Simulation summary

Compound  Symmetry  System  Method  Remark  Stretching force constant between H and Sb (the nearest Sb) [eV/Å²]  Stretching force constant between H and Ga (the nearest Ga) [eV/Å²]  Stretching force constant between H and Sb (the 2nd to 4th nearest Sb) [eV/Å²]  Stretching force constant between H and Ga (the 2nd to 4th nearest Ga) [eV/Å²]
zinc-blende GaSb  F-43m  interstitial H, charge +1  PBEsol  its small supercell probably lowers the symmetry; the host's gap nearly or wholly closes in this functional; rough, as an atom is too loosely held to be harmonic  7.7  1.9  0.3  0.2